Crystal; Space group; experimental value; Theory; Result
Tl4Ca3; R-3; -; r2SCAN meta-GGA; "density 7.75 g/cm³; energy above competing phases 15 meV/atom; cohesive energy 2.53 eV/atom; states at Fermi level 0.49 per eV per atom"
TiCo5; Cmmm; -; r2SCAN meta-GGA; "density 8.31 g/cm³; cohesive energy 4.79 eV/atom; states at Fermi level 0.63 per eV per atom"
Al2BeSiN4; Pmn2_1; -; r2SCAN meta-GGA; "density 3.25 g/cm³; energy above competing phases 26 meV/atom; cohesive energy 5.84 eV/atom"
hexagonal MoTe2; -; density 7780 kg/m³, cohesive energy 4.05 eV per atom (heats of formation); r²SCAN+rVV10; "density 7.57 g/cm³; energy above competing phases -79 meV/atom; cohesive energy 3.98 eV/atom"
Y4Se3; Cmmm; -; r2SCAN meta-GGA; "density 5.41 g/cm³; energy above competing phases 24 meV/atom; cohesive energy 5.15 eV/atom; states at Fermi level 0.51 per eV per atom"
Ni5Li2Si; Pbam; -; r2SCAN meta-GGA; "density 6.71 g/cm³; energy above competing phases 52 meV/atom; cohesive energy 4.07 eV/atom; states at Fermi level 0.62 per eV per atom"
1T-PtS2; P-3m1; density 7.85 g/cm³ (300 K); r²SCAN+D4; "density 7.58 g/cm³; energy above competing phases -87 meV/atom"
MoVB2; Amm2; -; r2SCAN meta-GGA; "density 7.25 g/cm³; energy above competing phases -10 meV/atom; cohesive energy 6.41 eV/atom; states at Fermi level 0.44 per eV per atom"
Os2MnZr3; P-3m1; -; r2SCAN meta-GGA; "density 10.96 g/cm³; energy above competing phases 48 meV/atom; cohesive energy 6.50 eV/atom; states at Fermi level 0.58 per eV per atom"
MoBi2O6; Cmce; MoBi2O6 (koechlinite, Pca21): density 8.28 g/cm³ (X-ray density); r2SCAN meta-GGA; "density 8.41 g/cm³; energy above competing phases 57 meV/atom; cohesive energy 4.69 eV/atom"
CaNb4O8; Cm; -; HSE06 hybrid DFT; "density 5.65 g/cm³; energy above competing phases 10 meV/atom"
Bi2Sn2Hg; I4/mmm; -; r²SCAN+rVV10; "density 8.14 g/cm³; energy above competing phases 166 meV/atom; cohesive energy 2.39 eV/atom; states at Fermi level 0.34 per eV per atom"
Dy3Ga5O12; Ia-3d; density 7.25 g/cm³ (garnet); r2SCAN meta-GGA; "density 7.40 g/cm³; energy above competing phases -46 meV/atom"
Au3Sr7; P6_3mc; -; r2SCAN meta-GGA; "density 5.19 g/cm³; energy above competing phases -1 meV/atom; cohesive energy 2.82 eV/atom; states at Fermi level 0.70 per eV per atom"
Ta3NaO8; P2_1/c; -; r2SCAN meta-GGA; "density 7.94 g/cm³; energy above competing phases 0 meV/atom; cohesive energy 6.99 eV/atom"
Cd2GeSiAs4; I-4; -; r²SCAN+rVV10; "density 5.34 g/cm³; energy above competing phases 0 meV/atom; cohesive energy 3.13 eV/atom"
ThFe2Si2; I4/mmm; -; r²SCAN+rVV10; "density 8.33 g/cm³; energy above competing phases -37 meV/atom; cohesive energy 5.72 eV/atom; states at Fermi level 0.53 per eV per atom"
In2Ba; Imma; -; r2SCAN meta-GGA; "density 6.23 g/cm³; cohesive energy 2.93 eV/atom; states at Fermi level 0.184 per eV per atom"
Pt2MnSe6; C2/m; -; r2SCAN meta-GGA; "density 7.18 g/cm³; energy above competing phases 14 meV/atom; cohesive energy 3.82 eV/atom"
Pb3Au; I-42m; density 12.8 g/cm³ (tetragonal); r2SCAN meta-GGA; "density 12.36 g/cm³; energy above competing phases 1 meV/atom; cohesive energy 3.03 eV/atom; states at Fermi level 0.45 per eV per atom"
GaCdSbTe; Pmn2_1; -; r2SCAN meta-GGA; "density 5.63 g/cm³; energy above competing phases 31 meV/atom; cohesive energy 2.55 eV/atom"
half-Heusler PdLuSb; F-43m; -; r2SCAN meta-GGA; "density 9.79 g/cm³; energy above competing phases -171 meV/atom; cohesive energy 4.81 eV/atom"
Cd2GeS4; I-4; -; r2SCAN meta-GGA; "density 4.22 g/cm³; energy above competing phases 13 meV/atom; cohesive energy 3.16 eV/atom"
Mn8Cr3Si8; Pnma; -; r2SCAN meta-GGA; "density 5.82 g/cm³; energy above competing phases 45 meV/atom; cohesive energy 4.16 eV/atom; states at Fermi level 0.44 per eV per atom"
AlMnHo; Imma; -; r2SCAN meta-GGA; "density 6.94 g/cm³; energy above competing phases -16 meV/atom; states at Fermi level 0.79 per eV per atom"
lithium niobite (NbLiO2); -; -; r²SCAN+rVV10; "density 5.80 g/cm³; energy above competing phases -124 meV/atom; cohesive energy 6.18 eV/atom"
GaBiTeO6; P312; -; DFT (PBEsol); "density 7.20 g/cm³; energy above competing phases -27 meV/atom"
MnZrSi; Pnma; -; r²SCAN+rVV10; "density 5.99 g/cm³; energy above competing phases -79 meV/atom; cohesive energy 5.54 eV/atom; states at Fermi level 0.24 per eV per atom"
Cs3FeO3; P21/c; -; r2SCAN meta-GGA; "density 5.02 g/cm³; energy above competing phases -2 meV/atom; cohesive energy 3.73 eV/atom"
Gd2Co3Ga9; Cmcm; -; r2SCAN meta-GGA; "density 8.53 g/cm³; energy above competing phases 1 meV/atom; cohesive energy 3.85 eV/atom; states at Fermi level 0.35 per eV per atom"
wurtz-kesterite SnZnLi2Se4; -; density 4.362 g/cm³ (monoclinic, calculated from X-ray cell); r2SCAN meta-GGA; "density 4.28 g/cm³; energy above competing phases -16 meV/atom; cohesive energy 3.20 eV/atom"
V2La5O12; C2; -; r²SCAN+U; "density 5.73 g/cm³; energy above competing phases 26 meV/atom"